DFT results

[PET-OMat-S (machine-learned potential)] monoclinic Al2 Cu1 Ni1 (Cm, monoclinic): bulk modulus = 134 GPa
[SevenNet-l3i5+D3(BJ) (machine-learned potential)] monoclinic Ge2 O6 Ti1 (C2, monoclinic): bulk modulus = 22 GPa
[PET-OMat-S (machine-learned potential)] CoCuSi2 (Pmc21) (remark: doubtful: it relaxed to a cell whose proportions differ from the given one's by over 8%): bulk modulus = 144 GPa
[PET-MAD-S 1.6+D3(BJ) (machine-learned potential)] monoclinic Al1 Ga3 N2 P2 (Cm, monoclinic): bulk modulus = 121 GPa
[LDA] Ge2SSe (P21/m): bulk modulus = 43 GPa
[GFN1-xTB (tight binding)] monoclinic Al3 As2 Ga3 P4 (Cm, monoclinic): bulk modulus = 63 GPa
[r²SCAN] cubic Al4 As1 P3 (P-43m, cubic): bulk modulus = 87 GPa
[GGA-PBEsol] monoclinic Cd2 Hg3 Mg1 S6 (Cm, monoclinic): bulk modulus = 60 GPa
[EAM (force field)] tetragonal Fe4 Ni1 (I4/m, tetragonal): bulk modulus = 162 GPa; vs measured: Fe0.8Ni0.2 (alloy, ε (hcp), P63/mmc): bulk modulus 171.8 GPa (high-pressure phase, extrapolated to zero pressure, diamond-anvil XRD)
[SevenNet-l3i5 (machine-learned potential)] hexagonal Al3 N8 Nb3 (P-6, hexagonal): bulk modulus = 134 GPa
[SevenNet-0 (machine-learned potential)] monoclinic Gd1 La1 Y10 (Cm, monoclinic): bulk modulus = 36 GPa
[GGA-PBEsol] tetragonal La1 Nb1 O8 Si2 (I-4m2, tetragonal): bulk modulus = 186 GPa
[LDA] cubic Ge1 Sn1 (F-43m, cubic): bulk modulus = 56 GPa
[GGA-PBEsol] NaLiNb2O6 (C2/c): bulk modulus = 80 GPa
[PET-OMat-S (machine-learned potential)] orthorhombic As1 K4 Li2 P1 (Amm2, orthorhombic): bulk modulus = 16 GPa
[GGA-PBEsol] rhombohedral N5 Ti4 Zr1 (R-3m, rhombohedral): bulk modulus = 290 GPa